First-principles data

At the DD-PBE0 on HSE06 geometries level, S$_{O}$–W$_{Hf}$ in monoclinic HfO$_{2}$ (charge 0, spin 1, on the O site with 3 Hf at a mean 2.08 Å, about C1 symmetry, nucleus: Hf with 7 O at 2.04 to 2.25 Å, 3.34 Å from the atom with the most spin) shows an integrated spin magnetization in the atom's Voronoi volume of 0.005 electrons.
At the PBEsol on HSE06 geometries level, Ag$_{Ti}$ in tetragonal TiSrO$_{3}$ (charge -2, spin 1/2, about Ci symmetry, nucleus: Ti with 6 O at 1.80 to 2.02 Å, 3.89 Å from the atom with the most spin, mean of 2 alike) (remark: some of the distortion may be the host's own) shows an integrated spin magnetization in the atom's Voronoi volume of 0.014 electrons.
At the HSE06 hybrid DFT level, Al$_{Y}$–V$_{O}$ in cubic Y$_{2}$O$_{3}$ (charge -1, spin 1/2, on the Y site with 6 O at a mean 2.28 Å, about C1 symmetry, nucleus: Y with 5 O at 2.15 to 2.37 Å, 3.62 Å from the atom with the most spin) shows an integrated spin magnetization in the atom's Voronoi volume of 0.089 electrons, a s-projected spin magnetization within the atom's PAW sphere of 0.005 electrons, a p contribution to the site's PAW-sphere spin magnetisation of 0.020 electrons, a d contribution to the site's PAW-sphere spin magnetisation of 0.026 electrons and a f component of the site's PAW-sphere spin magnetisation of 0.002 electrons.
At the DD-PBE0 on HSE06 geometries level, Cr$_{Ga}$ in cubic GaP (charge 0, spin 3/2, about C3v symmetry, nucleus: P with 3 Ga at 2.35 to 2.38 Å and 1 Cr at 2.36 Å, 2.36 Å from the atom with the most spin, mean of 3 alike) shows an integrated spin magnetization in the atom's Voronoi volume of -0.083 electrons.
According to PBEsol on HSE06 geometries, Al$_{Si}$–Se$_{Si}$ in diamond cubic Si (charge 0, spin 1/2, about C3v symmetry, nucleus: Se with 3 Si at 2.50 to 2.51 Å and 1 Al at 2.55 Å, part of the defect, 2.5 Å from the atom with the most spin) (remark: probably depends on the cell's size) has an integrated spin magnetization in the atom's Voronoi volume of 0.041 electrons.
According to r2SCAN on HSE06 geometries, S$_{C}$–C$_{i}$ in diamond (C) (charge +1, spin 1/2, about C1 symmetry, nucleus: C with 3 C at 1.33 to 1.44 Å, part of the defect and with the most spin) has an integrated spin magnetization in the atom's Voronoi volume of 0.660 electrons.
According to DD-PBE0 on HSE06 geometries, Ta$_{i}$ in alpha-Al$_{2}$O$_{3}$ (charge 0, spin 1/2, about C1 symmetry, nucleus: Ta with 6 O at 2.16 to 2.22 Å and 2 Al at 2.31 Å, part of the defect and with the most spin) has an integrated spin magnetization in the atom's Voronoi volume of 0.681 electrons.
At the HSE06 hybrid DFT level, Ge on Zr's site next to Nb on Zr's site in monoclinic ZrO2 [P21/c] (charge -2, spin 1/2, about C1 symmetry, nucleus: Zr with 7 O at 2.05 to 2.28 Å, 3.42 Å from the atom with the most spin) shows an integrated spin magnetization in the atom's Voronoi volume of 0.008 electrons, a s-projected spin magnetization within the atom's PAW sphere of 0.003 electrons and a d contribution to the site's PAW-sphere spin magnetisation of 0.006 electrons.